C7H4BrNS (P21) by r²SCAN0 -> calculated lowest direct bandgap 4.309 eV
Pt5Pd2Zn (I4/mmm), +1.2% biaxial strain in the (100) plane by DFT (r2SCAN) -> cell length c 15.92 angstrom, ρ 17.27 g/cm³, average distance from each atom to its closest neighbor 2.736 angstrom, minimum first-shell distance around Pt 2.725 angstrom, maximum distance from Pt to its first-shell neighbors 2.871 angstrom, strain perpendicular to the (100) plane -1.633 %
Na2PdBr6 (#148) by rev-vdW-DF2 -> second-order elastic constant C33 20.04 GPa, second-order elastic constant C44 9.02 GPa, Poisson's ratio from the Hill-averaged bulk and shear moduli 0.292, harmonic mean of the directional hole effective masses 0.815 m0
SnSi7 (#121), fixed GeSi7 cell by DFT (PBEsol) -> calculated E_g 0.2 eV
Y4AsP2Se (#10) by DFT (r2SCAN) -> bulk modulus B 87 GPa
Ni2In-type CaH2 (P63/mmc), started as P63/mmc by B3PW91 -> calculated lowest direct bandgap 3.864 eV, median optical transition energy 6.903 eV
TaCo3 (#194) by SCAN (remark: doubtful: it includes the strain energy of another functional's geometry) -> E − E(R-3m) 5.77 meV per atom
Mn2Fe5Pd (#44) by MACE-MPA-0 (machine-learned potential) (remark: not the ground state) -> E_form 0.1 eV per atom
Ga3Al3Sb2PAs3 (Cm), -3% uniaxial strain along [100] by hybrid DFT (HSE06) -> atomic volume 24 Å^3/atom
Fe3NiN4 (#215) by rSCAN -> E_form 0.0 eV per atom
FeRu3 (#139) by SevenNet-l3i5 (machine-learned potential) (remark: not the ground state) -> second-order elastic constant C44 130.2 GPa, Poisson's ratio from the Hill-averaged bulk and shear moduli 0.365, polycrystalline longitudinal elastic wave velocity v_l 5.822 km/s, polycrystalline shear wave velocity 2.685 km/s, Debye temperature from elastic wave velocities 381.2 K
Mn2Mo3Pt2Ni3 (P4/mmm), on the lattice of Mn2Fe3Pt2Ni3 by AM05 -> density of states within about 0.2 eV of the Fermi energy 1.017 states/eV per atom, spin polarization near E_F -8.47 %, maximum local spin moment 2.785 Bohr magnetons
Hf2NbSe6 (#12) by rev-vdW-DF2 -> ρ 7.020 g/cm³, average distance from each atom to its closest neighbor 2.640 angstrom, unit cell dimension a 16.48 angstrom, length of lattice vector b 3.636 angstrom, cell length c 7.617 angstrom, lattice parameter β (conventional cell) 106.8 °
MgLa3O (Pm-3m) by DFT (PBEsol) -> E_form -1.3 eV per atom
PbSnSe3 (#127) by MACE-MPA-0 (machine-learned potential) (remark: without LO-TO splitting) -> top zone-centre optical mode 162 cm-1
In3AlP2Sb2 (#38), +1% strain applied along the [100] axis by DFT (PBEsol) -> atomic volume 28 Å^3/atom